DFT results

Q: What does r²SCAN give for BaZr2TaC2N2 (R-3m)?
A: The modulus of rigidity is 138 GPa and the elastic modulus is 337 GPa.

Q: What does r²SCAN+rVV10 give for TlGa3(BO3)4 (P21/c)?
A: The electron effective mass for density of states calculations is 0.65 m₀, the m*_DOS,h is 7.33 m₀, the minimum CB to CB+1 separation ΔE_min around the CBM is 0.83 eV, the smallest principal value of the conduction-band effective mass tensor is 0.53 m₀, the effective electron mass mn* in the direction of largest mass is 1.06 m₀ and the energy separation between the CBM and the opposite-spin conduction band edge is 0.00 eV.

Task: estimate the r²SCAN result for tetragonal Sn2Zr2Y3Sb (P4/nmm) (remark: the magnetic order is undecided).
Answer: net magnetization 0.0 Bohr magnetons per atom

Task: estimate the r²SCAN result for orthorhombic HfAc2Se5 (Pnma).
Answer: volume 27 Å³ per atom

Q: What does r²SCAN give for hexagonal MgRuO4H2 (P6_3/m)?
A: The bulk modulus is 59 GPa.

Task: estimate the r²SCAN result for cubic Al3Ni3Si4 (Im-3m).
Answer: modulus of rigidity 67 GPa and elastic modulus 175 GPa

Task: estimate the HSE06 result for trigonal Cu2Mg2Sr2BaP4 (P-3).
Answer: calculated smallest direct band-gap energy Eg,dir 1.54 eV, calculated SOC-corrected band gap 0.99 eV, theoretical density 4.08 g/cm^3 and energy relative to the most stable decomposition products 19 meV per atom

Q: What does r²SCAN give for Co2PdPt (P4/mmm)?
A: The formation energy is -0.1 eV/atom.

Q: What does HSE06 give for trigonal V4BeCa7O12 (P3m1)?
A: The formation energy is -2.7 eV/atom.

Q: What does r²SCAN+U+rVV10 give for rhombohedral Mo2NbNi6SbO17 (R3)?
A: The volume is 12 Å³ per atom.

Task: estimate the r²SCAN result for the (30-31) facet of hexagonal Rh3Ta4 (P6/mmm).
Answer: surface energy 2.6 J m-2

Q: What does r²SCAN give for Sm2RhCu (P21/m)?
A: The formation energy is -0.6 eV/atom.

Q: What does r²SCAN give for hexagonal ZnCo2Pa (P6_3/mmc)?
A: The bulk modulus is 97 GPa.

Q: What does HSE06 give for tetragonal GaPd2NaSe4 (P4/nmm)?
A: The calculated smallest direct band-gap energy Eg,dir is 1.46 eV and the theoretical density is 5.73 g/cm^3.

Q: What does r²SCAN give for rhombohedral IrNiO3 (R3c)?
A: The largest atomic magnetic moment is 1.46 μ_B, the saturation magnetisation μ_0M_s is 0.23 T, the absolute spin polarisation at the Fermi level is 100 % and the energetic preference for ferromagnetism over the lowest-lying alternative ordering is 30 meV per magnetic atom.

Q: What does HSE06 give for Sr2WO5 (P21/c)?
A: The formation energy is -2.7 eV/atom.

Task: estimate the r²SCAN+U result for tetragonal VHfLi2O4 (I-4m2).
Answer: modulus of rigidity 108 GPa and elastic modulus 256 GPa

Task: estimate the GGA-PBEsol result for TcGaGe (Cmcm).
Answer: bulk modulus 187 GPa

Task: estimate the r²SCAN result for trigonal Cd2ZrSc2B4 (P-3m1).
Answer: formation energy -0.7 eV/atom

Task: estimate the r²SCAN result for monoclinic Zr2GeO6 (P2/c).
Answer: volume 11 Å³ per atom

Q: What does r²SCAN give for tetragonal Al2CuSe4 (I-42m)?
A: The bulk modulus is 43 GPa.

Q: What does HSE06 give for trigonal Bi2Se2S (P-3c1)?
A: The calculated electronic band gap is 0.9 eV.

Task: estimate the r²SCAN, for its lowest face result for triclinic V5O9 (P-1).
Answer: surface formation energy per unit area 0.68 J m-2 and electron work function 5.33 eV

Q: What does r²SCAN+U give for CoAl2O4 (Fd-3m)?
A: The volume is 10 Å³ per atom.